{"formula": "amorphous InGaZnO4", "case": "Zn atom (bonded to 4 O; 3.75 Å from the defect) at interstitial H (charge -1; as a hydroxyl; nearest metals Zn at 2.2 Å, Zn at 2.4 Å, In at 2.8 Å, Ga at 2.9 Å and Zn at 3.1 Å)", "xc": "HSE06 on r2SCAN geometries", "remark": "such values missed their lab check; a learned potential made the glass; metals trap two of the electrons, and in HSE06 such forms are almost never as stable as charge +1; includes a lasting rearrangement of the glass", "QCC C_Q for Zn-67 [MHz]": 23.4}